Simulation summary

Hf3GeO8 (space group I-42m, #121), Lu replacing Hf (8-fold site), 1 of 12 replaced | PBEsol | substitution energy: 2.4 eV
Ga3In4P6As (space group R3m, #160), Sb replacing P (site 1 of 6), 1 of 18 replaced | r2SCAN+rVV10 | substitution energy: 0.4 eV